Computed values

- HfF4(100) with a single HfF4 unit added, reaction Hf(acac)3* + F* + Sn(acac)2(g) → Hf(acac)4* + SnF(acac)(g) at the added Hf atom (originally bonded to 6 F), 1.52 nm² cell: ωB97M-V//r²SCAN+rVV10 (remark: not checked against measurements; a state may be metastable; crowded by its periodic images) ligand uptake energy (negative = exothermic) 0.52 eV
- α-AlF3(11-20), reaction AlH* + F* + SiH4(g) → AlH2* + SiH3F(g) at a top Al atom (originally bonded to 5 F), 1.39 nm² cell: ωB97M-V//r²SCAN+rVV10 (remark: not checked against measurements) ligand uptake energy (negative = exothermic) 1.20 eV
- fluorinated (-111)-oriented slab of monoclinic ZrO2 with 18.0 × 10¹⁴ fluorine atoms per cm², reaction Zr(Me2amd)* + F* + H(Me2amd)(g) → Zr(Me2amd)2* + HF(g) (Me2amd = N,N'-dimethylacetamidinate) at a top Zr atom (originally bonded to already come out onto the surface, 6.4 Å from its site, and has 6 F), in a rebuilt form of the surface, 1.33 nm² cell: HSE06-D3(BJ)//r²SCAN+rVV10 (remark: not checked against measurements; includes a rearrangement of the surface; the surface has many rebuilt forms, and lower ones may exist; the surface is metastable, as it has a lower form) ligand uptake energy (negative = exothermic) -0.34 eV
- surface-fluorinated α-Al2O3(0001), 15.3 F nm⁻², reaction AlH2* + F* + SiH4(g) → AlH3* + SiH3F(g) at a top Al atom (originally bonded to 3 O and 3 F), 1.37 nm² cell: ωB97M-V//r²SCAN+rVV10 (remark: not checked against measurements) ligand uptake energy (negative = exothermic) 1.01 eV
- amorphous HfO2 with 6.7 F per nm², reaction HfCl2* + F* + SiCl4(g) → HfCl3* + SiFCl3(g) at a top Hf atom (originally bonded to 5 F and 1 O), 1.19 nm² cell: r²SCAN+rVV10 (remark: not checked against measurements; a state may be metastable; one patch of a glass that a learned potential made; the surface is metastable, as it has a lower form) ligand uptake energy (negative = exothermic) -0.25 eV
- amorphous form of HfF4, reaction Hf* + F* + HCl(g) → HfCl* + HF(g) at a top Hf atom (originally bonded to 6 F), 1.39 nm² cell: ωB97M-V//r²SCAN+rVV10 (remark: not checked against measurements; one site of one small amorphous model) ligand uptake energy (negative = exothermic) 0.17 eV